Within HISS, MgCd2Zn2Te5 [I-4m2, tetragonal] is found to have a computed lowest direct band-gap energy E_dir of 2.430 eV and a hole effective mass (harmonic mean over directions) of 0.307 m_0.
GaAlN2 [P4/nmm, tetragonal] was studied in DFT-PBEsol, where its computed band gap equals 1.97 eV.